rhombohedral Ni3C / SG4 / density of states within about 0.2 eV of the Fermi level: 0.655 states/eV per atom
VSnSSe3 (Cm), at the lattice parameters of ZrSnSSe3 / r2SCAN+SOC / density of states within about 0.2 eV of the Fermi level: 0.335 states/eV per atom / largest spin moment on one atom: 1.516 μB / largest orbital moment on one atom, in size: 0.039 μB
LaNiO3 (Imma), sheared by +2.25% between the [010] and [001] axes / AM05 / density of states within about 0.2 eV of the Fermi level: 0.389 states/eV per atom
Rb2NaMgF6 (Fm-3m) / AM05 (remark: doubtful: the average over energy may be far from the value at the Fermi level itself, and can even change the other way) / density of states within about 0.2 eV of the Fermi level: 1.612 states/eV per atom